Computed values

According to BEEF-vdW, NbRe2S4Se2 (P3m1, #156) has a formation energy from the elements of -0.45 eV/atom.
According to r2SCAN, La3Tl4Sn2 (C2/m, #12) has a formation energy from the elements of -0.59 eV/atom.
At the LDA level, Y2FeMoCSi2 (Cm) (remark: doubtful: it includes the strain energy of another functional's geometry) shows a formation energy from the elements of -0.68 eV/atom.
At the HSE06 level, Hf2Pt3Si4 (P-3m1) (remark: doubtful: it includes the strain energy of another functional's geometry) shows a formation energy from the elements of -0.68 eV/atom.
At the MS0 level, Lu3CuO6 (P-1, #2) (remark: doubtful: it includes the strain energy of another functional's geometry) shows a formation energy from the elements of -2.97 eV/atom.
According to PET-OMat-S (machine-learned potential), Ru4Fe2NiAl7 (C2/m, #12) has a formation energy from the elements of -0.58 eV/atom.
According to PBEsol, La4GeP2Se (P-1, #2) has a formation energy from the elements of -1.50 eV/atom.
According to LDA, PdCo2PtIn2 (P3m1) has a formation energy from the elements of -0.05 eV/atom.
According to PET-OMat-S (machine-learned potential), kesterite CdCu2GeSe4 has a formation energy from the elements of -0.33 eV/atom.
According to PBEsol, Pb4BiSbBr2 (P-1, #2) has a formation energy from the elements of -0.30 eV/atom.
At the PBEsol level, Ga2NP (Pmn21, #31) shows a formation energy from the elements of -0.30 eV/atom.
At the N12 level, TlCu3Se2 (C2/m) (remark: doubtful: it includes the strain energy of another functional's geometry) shows a formation energy from the elements of -0.20 eV/atom.
According to mBEEF, ordered Ba0.5Ca0.5Mg2Sb2 (Cmme, #67) (remark: doubtful: it includes the strain energy of another functional's geometry) has a formation energy from the elements of -0.70 eV/atom.
According to PBEsol, ZrIrSi (P21/m, #11) has a formation energy from the elements of -1.14 eV/atom.
At the HSE06 level, TaSn2S3Te2Se (Cm, #8) (remark: doubtful: it includes the strain energy of another functional's geometry) shows a formation energy from the elements of -0.43 eV/atom.
At the r2SCAN level, V2PdAuS4 (P-31m) shows a formation energy from the elements of -0.83 eV/atom.
At the rev-vdW-DF2 level, Sc2Te2S (R-3m, #166) shows a formation energy from the elements of -1.46 eV/atom.
At the PBEsol level, Li2ZnGeS4 (I-42m, #121) shows a formation energy from the elements of -0.89 eV/atom.
At the LDA level, Se3S (C2, #5) (C2 order with 0% unlike pairs) (remark: doubtful: it includes the strain energy of another functional's geometry) shows a formation energy from the elements of 0.10 eV/atom.
According to PBEsol, RbNaZnO2 (C2/c) has a formation energy from the elements of -1.39 eV/atom.
At the HSE06 level, Hf4Pd3Au (Pm, #6) shows a formation energy from the elements of -0.70 eV/atom.
According to PBEsol, NaLuTe2 (P63/mmc) has a formation energy from the elements of -1.22 eV/atom.
At the r²SCAN+rVV10 level, VZrPtSe6 (P3m1) (remark: doubtful: it includes the strain energy of another functional's geometry) shows a formation energy from the elements of -0.92 eV/atom.
At the PET-MAD-S 1.6 (machine-learned potential) level, BaLiPt (P4/nmm, #129) shows a formation energy from the elements of -0.67 eV/atom.
According to mBEEF, Fe2BiSbO8 (Immm, #71) (remark: doubtful: it includes the strain energy of another functional's geometry) has a formation energy from the elements of -1.30 eV/atom.
According to MACE-MPA-0 (machine-learned potential), HfPd8 (I4/mmm, #139) has a formation energy from the elements of -0.44 eV/atom.
According to AM05, Co2B (I4/mcm, #140) (spins ferromagnetic) (remark: doubtful: it includes the strain energy of another functional's geometry) has a formation energy from the elements of -0.30 eV/atom.
At the PET-MAD-S 1.6 (machine-learned potential) level, NbAuIn (P63/mmc) shows a formation energy from the elements of -0.08 eV/atom.
According to PBEsol, Mg7FeO8 (P4/mmm, #123) has a formation energy from the elements of -2.57 eV/atom.
At the PET-OMat-S (machine-learned potential) level, Ti2Mn2Rh2AlGe (P-4m2, #115) shows a formation energy from the elements of -0.64 eV/atom.
At the HSE06 level, MnNiP (P4/nmm, #129) (remark: doubtful: it includes the strain energy of another functional's geometry) shows a formation energy from the elements of -0.38 eV/atom.
According to PBEsol, Li3TeS3F (R3m, #160) has a formation energy from the elements of -1.20 eV/atom.